PET-OMAD, Reuss's bound at 300 K (on a structure that the potential relaxed and DFT didn't) run on Na2CdSnSe4 [P2/m] finished: MLIP-predicted bulk modulus (Reuss average) at room temperature = 35 GPa
a learned potential, Reuss's bound at 300 K, on a structure that the potential relaxed and DFT didn't run on K3ScB2O6 [Pnnm] finished: MLIP-predicted bulk modulus (Reuss average) at room temperature = 79.2 GPa
a learned potential, Reuss's bound at 300 K, on a structure that the potential relaxed and DFT didn't run on BaMg₂Ge₂O₇ [Cmcm] finished: MLIP-predicted bulk modulus (Reuss average) at room temperature = 81.7 GPa
PET-OMAD, Reuss's bound at 300 K (on a structure that the potential relaxed and DFT didn't) run on MgNb₂S₄ [Pm] finished: MLIP-predicted bulk modulus (Reuss average) at room temperature = 79 GPa
PET-OMAD, Reuss's bound at 300 K (on a structure that the potential relaxed and DFT didn't) run on Pd₃HgTlSe₂ [R-3m] finished: MLIP-predicted bulk modulus (Reuss average) at room temperature = 62 GPa
a learned potential, Reuss's bound at 300 K, on a structure that the potential relaxed and DFT didn't run on LuPdBC [P4/nmm] finished: MLIP-predicted bulk modulus (Reuss average) at room temperature = 164.8 GPa
a learned potential, Reuss's bound at 300 K, on a structure that the potential relaxed and DFT didn't run on Li3HgTl2 [P-3m1] finished: MLIP-predicted bulk modulus (Reuss average) at room temperature = 30.7 GPa
a learned potential, Reuss's bound at 300 K, on a structure that the potential relaxed and DFT didn't run on Tb2Pd2In [Immm] finished: MLIP-predicted bulk modulus (Reuss average) at room temperature = 92.8 GPa